DFT results

PBEsol gives a (100)-cut slab of MgPt2In (~8 Å slab cut parallel to {110} of the tetragonal parent structure, with Cd occupying the outermost In sites) a density of states within about 0.2 eV of the Fermi level of 0.418 states/eV per atom.